DFT results

r2SCAN gives a neutral Ge monovacancy (V_{Ge}) (site 2 of 3) in Sn₃Ge₃Si₈ (#160) (supercell of 42 atoms) (remark: doubtful: a label or description may not fit the structure that was computed) an avg. 1NN radial relaxation around the defect (+ outward, − inward) of -0.544 angstrom.

HSE06 predicts that the (110) ordered Mg₀.₅Cd₀.₅S₀.₅Se₀.₅ surface (#123) (16.3 Å thick layer) has a calculated direct gap Eg,dir of 1.615 eV.

SevenNet-0 (machine-learned potential) predicts that Ti3NbIr4Co4 (Imm2) has a maximum zone-centre vibrational frequency of the computational cell of 206.6 cm⁻¹ and a ΔE_mix vs. P63/mmc NbIrCo and P63/mmc TiIrCo of -4.278 meV per atom.

HISS gives Rb₂KCoH₆ (#225) a calculated E_gap of 5.4 eV.